Calculated properties

Formula, Space group, System, expt., Method, Remark, Result
AlGaP2, "P-4m2, #115", under uniaxial strain of -1.5% in the [100] direction, -, CHGNet 0.3.0 (machine-learned potential), -, volume 20.8 Å³/atom
Ba2FeMoO6, P4/mmm, -, "Ba2FeMoO6 (cubic double perovskite): saturation moment per atom = 0.36 μB (polycrystal, slight Fe/Mo disorder, annealed 1300 C, magnetization)", GGA-PBEsol, -, net moment 0.37 μB/atom
GaIn2As2Sb, "P3m1, #156", keeping the In2GaP2Sb lattice, -, GGA-PBE, -, density of states within about 0.2 eV of the Fermi level 0.078 states/eV per atom
LuCuNBr, P3m1, on the lattice of LuCuNI, -, HSE, -, calculated smallest direct gap 3.385 eV
SnRuSr2O6, "P4/mbm, #127", -, -, LAK, -, net moment 0.20 μB/atom
AlZr5SiC3, "R3m, #160", -, -, SevenNet-l3i5 (machine-learned potential), -, energy of formation -0.78 eV/atom
AlY2ScO6, "R3, #146", -, -, GGA-PBE, without LO-TO splitting, top optical phonon 623 cm-1
tetragonal rutile SnO2, -, pressure: 4 GPa, SnO2 (P42/mnm) at ambient pressure: electron mass = 0.3 m_e (density-of-states), GGA-PBEsol, -, mean electron mass 0.19 m_e